Computed values

tetragonal TbCoSi3 (space group No. 107); r²SCAN with spin–orbit coupling (remark: The undoped crystal's own electrons and holes change the coefficient by 10 μV/K or more up to 10²¹ per cm³ at 300 K, up to 10²¹ at 600 K and up to 10²¹ at 900 K, and the second set's often at heavier doping and lower temperature too. Those values, of which some even have their sign reversed, hang on the overlap, and on giving electrons and holes the same relaxation time); σ/τ at zero doping and T = 300 K 330 ×10¹⁸ per Ω m s; σ/τ at zero doping and T = 600 K 340 ×10¹⁸ per Ω m s; σ/τ at zero doping and T = 900 K 340 ×10¹⁸ per Ω m s
CuAuIn2Se4 (space group I-42m); r²SCAN with spin–orbit coupling (remark: The undoped crystal's own electrons and holes change the coefficient by 10 μV/K or more up to 10¹⁹ per cm³ at 300 K, up to 10²⁰ at 600 K and up to 10²⁰ at 900 K, and the second set's often at heavier doping and lower temperature too. Those values, of which some even have their sign reversed, hang on the gap, and on giving electrons and holes the same relaxation time. r2SCAN usually makes a gap too narrow. HSE06 gives these bands a gap of 0.22 eV); intrinsic σ/τ along the a axis at 300 K 0.98 ×10¹⁸ per Ω m s; intrinsic σ/τ along the a axis at 600 K 2.5 ×10¹⁸ per Ω m s; intrinsic σ/τ along the a axis at 900 K 4.6 ×10¹⁸ per Ω m s; σc/τ (undoped, 300 K) 0.80 ×10¹⁸ per Ω m s; σc/τ (undoped, 600 K) 2.4 ×10¹⁸ per Ω m s; σc/τ (undoped, 900 K) 4.4 ×10¹⁸ per Ω m s
monoclinic NiN2Se2 (space group No. 12); r²SCAN with spin–orbit coupling (remark: The undoped crystal's own electrons and holes change the coefficient by 10 μV/K or more up to 10²⁰ per cm³ at 300 K, up to 10²⁰ at 600 K and up to 10²⁰ at 900 K, and the second set's often at heavier doping and lower temperature too. Those values, of which some even have their sign reversed, hang on the gap, and on giving electrons and holes the same relaxation time. r2SCAN usually makes a gap too narrow. HSE06 gives these bands a gap of 0.30 eV); intrinsic conductivity per unit relaxation time (σ/τ) along the best-conducting principal axis at T = 300 K 4.5 ×10¹⁸ per Ω m s; intrinsic conductivity per unit relaxation time (σ/τ) along the best-conducting principal axis at T = 600 K 13 ×10¹⁸ per Ω m s; intrinsic conductivity per unit relaxation time (σ/τ) along the best-conducting principal axis at T = 900 K 22 ×10¹⁸ per Ω m s; second-largest principal value of intrinsic σ/τ at 300 K 4.4 ×10¹⁸ per Ω m s; second-largest principal value of intrinsic σ/τ at 600 K 13 ×10¹⁸ per Ω m s; second-largest principal value of intrinsic σ/τ at 900 K 21 ×10¹⁸ per Ω m s
trigonal ordered W0.5Mo0.5Se2 (space group No. 164); r²SCAN with spin–orbit coupling (remark: The undoped crystal's own electrons and holes change the coefficient by 10 μV/K or more up to 10¹⁸ per cm³ at 900 K, and the second set's often at heavier doping and lower temperature too. Those values hang on the gap, and on giving electrons and holes the same relaxation time. r2SCAN usually makes a gap too narrow. HSE06 gives these bands a gap of 1.31 eV); intrinsic σ/τ along the a axis at 600 K 0.0010 ×10¹⁸ per Ω m s; intrinsic σ/τ along the a axis at 900 K 0.041 ×10¹⁸ per Ω m s
trigonal CaAl2C2 (space group No. 164); HSE06 with spin–orbit coupling; intrinsic σ/τ along the a axis at 900 K 0.0012 ×10¹⁸ per Ω m s; σc/τ (undoped, 900 K) 0.00051 ×10¹⁸ per Ω m s
CuAu-type In0.5Ga0.5P; HSE06 with spin–orbit coupling; σ/τ at zero doping and T = 900 K 9.4e-05 ×10¹⁸ per Ω m s
Rh6Sn5B2 (space group P-62m); r²SCAN with spin–orbit coupling (remark: The undoped crystal's own electrons and holes change the coefficient by 10 μV/K or more up to 10²¹ per cm³ at 300 K, up to 10²¹ at 600 K and up to 10²¹ at 900 K, and the second set's often at heavier doping and lower temperature too. Those values hang on the overlap, and on giving electrons and holes the same relaxation time. r2SCAN can close a real gap. HSE06 gives these bands no gap); intrinsic σ/τ along the a axis at 300 K 210 ×10¹⁸ per Ω m s; intrinsic σ/τ along the a axis at 600 K 220 ×10¹⁸ per Ω m s; intrinsic σ/τ along the a axis at 900 K 220 ×10¹⁸ per Ω m s; σc/τ (undoped, 300 K) 260 ×10¹⁸ per Ω m s; σc/τ (undoped, 600 K) 270 ×10¹⁸ per Ω m s; σc/τ (undoped, 900 K) 280 ×10¹⁸ per Ω m s
β-iron tetraphosphide; r²SCAN with spin–orbit coupling (remark: The undoped crystal's own electrons and holes change the coefficient by 10 μV/K or more up to 10¹⁸ per cm³ at 900 K, and the second set's often at heavier doping and lower temperature too. Those values hang on the gap, and on giving electrons and holes the same relaxation time. r2SCAN usually makes a gap too narrow); intrinsic conductivity per unit relaxation time (σ/τ) along the best-conducting principal axis at T = 600 K 0.00047 ×10¹⁸ per Ω m s; intrinsic conductivity per unit relaxation time (σ/τ) along the best-conducting principal axis at T = 900 K 0.027 ×10¹⁸ per Ω m s; second-largest principal value of intrinsic σ/τ at 600 K 0.00030 ×10¹⁸ per Ω m s; second-largest principal value of intrinsic σ/τ at 900 K 0.020 ×10¹⁸ per Ω m s; electrical conductivity divided by relaxation time (undoped, third-best conducting axis, 600 K) 0.00021 ×10¹⁸ per Ω m s; electrical conductivity divided by relaxation time (undoped, third-best conducting axis, 900 K) 0.015 ×10¹⁸ per Ω m s
orthorhombic hafnium diphosphide (space group No. 62); HSE06 with spin–orbit coupling; σc/τ (undoped, 300 K) 39 ×10¹⁸ per Ω m s; σc/τ (undoped, 600 K) 41 ×10¹⁸ per Ω m s; σc/τ (undoped, 900 K) 45 ×10¹⁸ per Ω m s
monoclinic Sc3IrC4 (space group No. 12); r²SCAN with spin–orbit coupling (remark: The undoped crystal's own electrons and holes change the coefficient by 10 μV/K or more up to 10²¹ per cm³ at 300 K, up to 10²¹ at 600 K and up to 10²¹ at 900 K, and the second set's often at heavier doping and lower temperature too. Those values hang on the overlap, and on giving electrons and holes the same relaxation time. r2SCAN can close a real gap); σ/τ at zero doping and T = 300 K 62 ×10¹⁸ per Ω m s; σ/τ at zero doping and T = 600 K 72 ×10¹⁸ per Ω m s; σ/τ at zero doping and T = 900 K 82 ×10¹⁸ per Ω m s
monoclinic scandium sesquitelluride (space group No. 12); r²SCAN with spin–orbit coupling (remark: The undoped crystal's own electrons and holes change the coefficient by 10 μV/K or more up to 10¹⁹ per cm³ at 300 K, up to 10²⁰ at 600 K and up to 10²⁰ at 900 K, and the second set's often at heavier doping and lower temperature too. Those values, of which some even have their sign reversed, hang on the overlap, and on giving electrons and holes the same relaxation time. r2SCAN can close a real gap. HSE06 gives these bands a gap of 0.22 eV); σ/τ at zero doping and T = 300 K 3.1 ×10¹⁸ per Ω m s; σ/τ at zero doping and T = 600 K 6.2 ×10¹⁸ per Ω m s; σ/τ at zero doping and T = 900 K 10 ×10¹⁸ per Ω m s
monoclinic AsSeS (space group No. 4); r²SCAN with spin–orbit coupling (remark: The undoped crystal's own electrons and holes change the coefficient by 10 μV/K or more up to 10¹⁸ per cm³ at 900 K, and the second set's often at heavier doping and lower temperature too. Those values hang on the gap, and on giving electrons and holes the same relaxation time. r2SCAN usually makes a gap too narrow. HSE06 gives these bands a gap of 1.90 eV); σ/τ at zero doping and T = 900 K 0.0027 ×10¹⁸ per Ω m s